According to optB88-vdW//r²SCAN+rVV10, the reaction RuO4 → RuO4 (which only trades O with the surface, and is left with no bond to it) on SiO2(101) (α-cristobalite, 4.9 surface Cl/nm²) (1.63 nm² periodic slab model) (remark: r2SCAN+rVV10 missed its lab check on barriers) has an E_a from the adsorbed state of 2.73 eV and a saddle-point energy relative to the isolated reactants of 2.30 eV.

According to ωB97M-V//r²SCAN+rVV10, the reaction N-H* + HfCl4 → N-HfCl3* + HCl on 2×1 reconstruction of Si(100) with one NH2 and one H coadsorbed on each dimer and NH2 at the same end of every dimer in a row (1.18 nm² periodic slab model) (remark: r2SCAN+rVV10 missed its lab check on barriers) has an E_a from the adsorbed state of 1.40 eV and a saddle-point energy relative to the isolated reactants of -0.66 eV.

At the rev-vdW-DF2//r²SCAN+rVV10 level, the reaction Ru(EtCp)2 → C14H17Ru* + H* (by C-H scission, with the H going to the surface's O; Ru(EtCp)2 = bis(ethylcyclopentadienyl)ruthenium) on O-precovered W(110) (θ = 0.5 ML, threefold hollows, 2×1 structure) (1.13 nm² periodic slab model) (remark: r2SCAN+rVV10 missed its lab check on barriers) shows an E_a from the adsorbed state of 0.44 eV and a saddle-point energy relative to the isolated reactants of -0.41 eV.

According to optB88-vdW//r²SCAN+rVV10, the reaction Ru(cymene)(chd·H)* + H2 → RuH(cymene)* + chd·H2 on amorphous HfO2 surface with 6.7 OH per nm², after Ru(cymene)(chd) adsorption via H transfer from O-H* to chd, giving O-Ru(cymene)(chd·H)* (1.19 nm² periodic slab model) (remark: not checked against measurements; a lower path may exist; an unconfirmed saddle; one patch of a glass that a learned potential made) has an E_a from the adsorbed state of 1.25 eV and a saddle-point energy relative to the isolated reactants of 1.09 eV.

At the optB88-vdW//r²SCAN+rVV10 level, the reaction C5H4N* + H2 → pyridine + H* at a full inhibitor layer of pyridine (bound by pyridine → C5H4N* + ½ H2; 4.2 per nm²) on clean platinum (111) surface (1.67 nm² periodic slab model) (remark: r2SCAN+rVV10 missed its lab check on layers' densities and losses) shows an E_a from the adsorbed state of 0.55 eV, a saddle-point energy relative to the isolated reactants of 0.49 eV, a largest on-path barrier, referenced to a local minimum along the path of 0.52 eV, an energy of the adsorbed products relative to the separated reactants of -0.29 eV, a reaction energy between isolated reactants and isolated products of 0.75 eV and an overall reaction energy, separated reactants to separated products (annealed surface) of 0.67 eV.

According to rev-vdW-DF2//r²SCAN+rVV10, the reaction MoO2Br* + H2 → MoHO2* + HBr on Cu2O(100) with 5.6 bridging OH per nm² (a model of copper's native oxide), carrying the product of O-H* + MoO2Br2 → O-MoO2Br* + HBr (1.43 nm² cell) (remark: not checked against measurements) has an E_a from the adsorbed state of 1.46 eV, a saddle-point energy relative to the isolated reactants of 1.36 eV, an energy of the adsorbed products relative to the separated reactants of 1.10 eV, a reaction energy between isolated reactants and isolated products of 1.39 eV and a reaction energy for desorption of the gaseous product of 0.29 eV.

At the rev-vdW-DF2//r²SCAN+rVV10 level, the reaction Ru(dmpd)* + H2 → RuH* + Hdmpd on amorphous WO3 with 4.1 OH per nm² (a model of tungsten's native oxide), carrying the product of O-H* + Ru(dmpd)2 → O-Ru(dmpd)* + Hdmpd (1.46 nm² periodic slab model) (remark: not checked against measurements; one patch of a glass that a learned potential made; the precursor's own reaction is doubtful) shows an E_a from the adsorbed state of 0.33 eV, a saddle-point energy relative to the isolated reactants of -0.12 eV and an energy of the adsorbed products relative to the separated reactants of -0.29 eV.

At the r²SCAN+rVV10 level, the reaction MoO2Br* + H2 → MoHOBr(OH)* on amorphous Al2O3 with 7.2 OH/nm², functionalized by O-H* + MoO2Br2 → O-MoO2Br* + HBr (1.11 nm² periodic slab model) (remark: not checked against measurements; one patch of a glass that a learned potential made; the slab has a lower form) shows an E_a from the adsorbed state of 1.72 eV, a saddle-point energy relative to the isolated reactants of 1.61 eV and an energy of the adsorbed products relative to the separated reactants of 0.38 eV.

According to optB88-vdW//r²SCAN+rVV10, the reaction O-H* + Mo(PhEt)2 → O-Mo(PhEt)(PhEt·H)* (Mo(PhEt)2 = bis(ethylbenzene)molybdenum) on wurtzite CoO(0001) with 5.7 bridging OH per nm² (a model of native cobalt oxide) (1.40 nm² periodic slab model) (remark: r2SCAN+rVV10 missed its lab check on barriers; a lower path may exist; this method nearly closes the oxide's gap) has an E_a from the adsorbed state of 1.69 eV and a saddle-point energy relative to the isolated reactants of 0.46 eV.

According to optB88-vdW//r²SCAN+rVV10, the reaction Si-H* + MoCl5 → Si-Cl* + MoHCl4 on H-terminated Si0.5Ge0.5(100)-(2×1) (one H per dimer atom) (1.22 nm² periodic slab model) (remark: r2SCAN+rVV10 missed its lab check on barriers; one random arrangement of the alloy; the saddle may be that of another motion) has an E_a from the adsorbed state of 0.64 eV and a saddle-point energy relative to the isolated reactants of -0.35 eV.

According to r²SCAN+rVV10, the reaction Mo(PhEt)* + H2 → MoH(PhEt·H)* on AlN(0001), with NH2 on three in four of the top Al atoms and NH3 on the rest, carrying the product of Mo(PhEt)2 → Mo(PhEt)* + PhEt (1.00 nm² periodic slab model) (remark: not checked against measurements; a higher saddle may lie on the way; a lower path may exist; its electronic state is in doubt; the adsorbed and transition states count from slightly different forms of the surface; the polar slab has an unscreened field; the precursor's own reaction is doubtful; the reference surface relaxed to a lower form) has an E_a from the adsorbed state of 0.77 eV.

According to r²SCAN+rVV10, the reaction Ru(acac)(CO)2* + H2 → RuH(CO)2* + Hacac on TiN(111), with a full layer of O in the places of the next N, and H on one O in three, carrying the product of O-H* + Ru(acac)2(CO)2 → O-Ru(acac)(CO)2* + Hacac (1.62 nm² periodic slab model) (remark: not checked against measurements; the precursor's own reaction is doubtful) has an E_a from the adsorbed state of 1.17 eV, a saddle-point energy relative to the isolated reactants of 1.11 eV, an energy of the adsorbed products relative to the separated reactants of 0.56 eV, a reaction energy between isolated reactants and isolated products of 0.78 eV and a reaction energy for desorption of the gaseous product of 0.23 eV.

At the rev-vdW-DF2//r²SCAN+rVV10 level, the reaction O-H* + Mo(cht)(CO)3 → O-Mo(CO)3(cht·H)* (Mo(cht)(CO)3 = tricarbonyl(cycloheptatriene)molybdenum) on hydroxylated m-ZrO2(-111), bridging OH coverage 4.5 nm⁻² (1.33 nm² periodic slab model) (remark: r2SCAN+rVV10 missed its lab check on barriers; a lower, reacted state exists; includes a rearrangement of the surface) shows an E_a from the adsorbed state of 0.67 eV.

At the r²SCAN+rVV10 level, the reaction C4H9S* → C4H8 + SH* at a full inhibitor layer of butanethiol (bound by BuSH → C4H9S* + ½ H2; 5.9 per nm²) on bare Cu(100) (1.01 nm² cell) (remark: this method missed its lab check on layers' densities and losses) shows an activation energy of 1.60 eV, a reaction energy excluding product desorption of 1.08 eV, a reaction energy ΔE, products fully separated of 1.21 eV and a reaction energy for desorption of the gaseous product of 0.13 eV.

According to r²SCAN+rVV10, the reaction C5H14NSi* → CH2* + C4H12NSi* at a full inhibitor layer of (dimethylamino)trimethylsilane (bound by SiMe3(NMe2) → SiC5H14N* + ½ H2; 1.9 per nm²) on clean ruthenium (0001) surface (1.57 nm² periodic slab model) (remark: this method missed its lab check on layers' densities and losses; a lower path may exist) has an activation energy of 0.25 eV.

At the rev-vdW-DF2//r²SCAN+rVV10 level, the reaction Ru(CO)3(tmm·H)* + H2 → Ru(CO)2(tmm·H)(H2)* + CO on amorphous MoO3 with 4.1 OH per nm² (a model of molybdenum's native oxide), carrying the product of O-H* + Ru(tmm)(CO)3 → O-Ru(CO)3(tmm·H)* (1.46 nm² cell) (remark: not checked against measurements; one patch of a glass that a learned potential made; the ligand could probably leave far faster unaided) shows an E_a from the adsorbed state of 1.59 eV and a saddle-point energy relative to the isolated reactants of 1.36 eV.

At the optB88-vdW//r²SCAN+rVV10 level, the reaction MoF6 → MoF5* + F* on hydroxylated wurtzite ZnO(0001) (5.6 bridging OH/nm²) (1.08 nm² periodic slab model) (remark: r2SCAN+rVV10 missed its lab check on barriers; includes a rearrangement of the surface; other bonds change too; the polar slab has an unscreened field) shows an E_a from the adsorbed state of 0.19 eV.

According to optB88-vdW//r²SCAN+rVV10, the reaction Hf(OiPr)4 → C12H27HfO4* + H* (by C-H scission, with the H going to the surface's N; Hf(OiPr)4 = tetraisopropoxohafnium) on distorted cubic TaN(100), bare (1.54 nm² periodic slab model) (remark: r2SCAN+rVV10 missed its lab check on barriers; a structure isn't fully relaxed; its electronic state is in doubt; the ideal slab's distortion is peculiar to this cell) has an E_a from the adsorbed state of 1.43 eV and a saddle-point energy relative to the isolated reactants of -3.07 eV.

According to rev-vdW-DF2//r²SCAN+rVV10, the reaction SiMe3(NMe2) → C5H14NSi* + H* (by C-H scission; SiMe3(NMe2) = (dimethylamino)trimethylsilane) on bare Ta(110) (1.23 nm² cell) (remark: r2SCAN+rVV10 missed its lab check on barriers) has an E_a from the adsorbed state of 0.43 eV and a saddle-point energy relative to the isolated reactants of -0.52 eV.

At the rev-vdW-DF2//r²SCAN+rVV10 level, the reaction Si-H* + HfCp(NMe2)3 → Si-NMe2* + HfH(C5H5)(NMe2)2 (HfCp(NMe2)3 = (cyclopentadienyl)tris(dimethylamido)hafnium) on 4H-SiC(0001), with one H on each top Si atom (0.98 nm² cell) (remark: r2SCAN+rVV10 missed its lab check on barriers; on the hexagonally stacked one of this polytype's two terraces) shows an E_a from the adsorbed state of 2.88 eV and a saddle-point energy relative to the isolated reactants of 2.30 eV.

At the rev-vdW-DF2//r²SCAN+rVV10 level, the reaction SiC5H14N* → SiC4H12N* + CH* + H* at a full inhibitor layer of (dimethylamino)trimethylsilane (bound by SiMe3(NMe2) → SiC5H14N* + ½ H2; 1.9 per nm²) on clean iridium (111) surface (1.59 nm² periodic slab model) (remark: r2SCAN+rVV10 missed its lab check on layers' densities and losses) shows an activation energy of 0.45 eV.

At the HSE06-D3(BJ)//r²SCAN+rVV10 level, the reaction HfCl4 → HfCl4 (which only trades Cl with the surface, and is left with no bond to it) on β-Si3N4(0001) with 6.0 Cl and 6.0 NH per nm² (1.50 nm² cell) (remark: r2SCAN+rVV10 missed its lab check on barriers) shows an E_a from the adsorbed state of 1.71 eV and a saddle-point energy relative to the isolated reactants of 1.25 eV.

At the rev-vdW-DF2//r²SCAN+rVV10 level, the reaction C5H7O2* + H* → Hacac at a full inhibitor layer of acetylacetone (enol) (bound by Hacac + OH* → C5H7O2* + H2O; 2.5 per nm²) on OH-terminated disordered RuO2 layer on Ru(0001) at 3.8 OH/nm², modelling native ruthenium oxide (1.57 nm² periodic slab model) (remark: r2SCAN+rVV10 missed its lab check on layers' densities and losses; a higher saddle may lie on the way; a structure isn't fully relaxed; its electronic state is in doubt; one patch of a glass that a learned potential made; other bonds change too) shows an activation energy of 2.32 eV.

According to ωB97M-V//r²SCAN+rVV10, the reaction O-H* + Ru(dmbd)(CO)3 → O-Ru(CO)3(dmbd·H)* (Ru(dmbd)(CO)3 = tricarbonyl(2,3-dimethylbutadiene)ruthenium) on hydroxylated hexagonal La2O3(0001), with 10.0 OH per nm² (1.20 nm² cell) (remark: r2SCAN+rVV10 missed its lab check on barriers; a lower path may exist; other bonds change too; the slab has a lower form; the surface has many forms, and lower ones may exist) has an E_a from the adsorbed state of 2.01 eV and a saddle-point energy relative to the isolated reactants of 1.14 eV.

At the RPBE//r²SCAN+rVV10 level, the reaction C4H9S* → C4H8 + SH* at a full inhibitor layer of butanethiol (bound by BuSH → C4H9S* + H*; 5.1 per nm²) on clean C54-TiSi2(001) (1.57 nm² periodic slab model) (remark: r2SCAN+rVV10 missed its lab check on layers' densities and losses; the slab has a lower form) shows an activation energy of 1.70 eV, a reaction energy excluding product desorption of 0.95 eV, a reaction energy ΔE, products fully separated of 0.16 eV and a reaction energy for desorption of the gaseous product of -0.79 eV.